Calculated properties

m-hafnium oxide, lithium in an interstitial position next to hafnium-site lanthanum (Li_{i}–La_{Hf}), charge +2, spin 1, about C1 symmetry, nucleus: Hf with 7 O at 2.01 to 2.38 Å and 1 Li at 2.78 Å, 3.96 Å from the atom with the most spin by r2SCAN on HSE06 geometries (remark: the isotropic part lacks core polarization) → ¹⁷⁷Hf isotropic hyperfine parameter a_iso -11.2 MHz, ¹⁷⁷Hf anisotropic hyperfine parameter b (A∥ = a + 2b) 0.53 MHz